First-principles data

- tetragonal K2BrCl [P4/mmm], V_Br^0, 32-atom cell: PW91 total spin magnetic moment of the cell 0.998 Bohr magnetons, highest spin moment of any atom 0.010 Bohr magnetons